Task: estimate the the Boltzmann equation for a metal (r²SCAN, scaled by Ziman's formula, with PBEsol's spin-orbit correction) result for HfTe4 in P4/mcc, no. 124.
Answer: phonon contribution to the electrical resistivity at 77 K (Ziman formula) 18.03 μΩ·cm

Q: What does the Boltzmann equation for a metal (r²SCAN, scaled by Ziman's formula, with PBEsol's spin-orbit correction) give for HfBeSi in P63/mmc, no. 194 (spin-orbit: if heavy)?
A: The phonon contribution to the electrical resistivity at 77 K (Ziman formula) is 2.47 μΩ·cm.

Q: What does the Boltzmann equation for a metal (r²SCAN, scaled by Ziman's formula, with PBEsol's spin-orbit correction) give for Sc2HfB6 in R-3m, no. 166 (spin-orbit: if heavy)?
A: The phonon contribution to the electrical resistivity at 77 K (Ziman formula) is 0.35 μΩ·cm.

Task: estimate the the Boltzmann equation for a metal (r²SCAN, scaled by Ziman's formula, with PBEsol's spin-orbit correction) result for ScHf2N3 in P63mc (spin-orbit: if heavy).
Answer: phonon contribution to the electrical resistivity at 77 K (Ziman formula) 2.05 μΩ·cm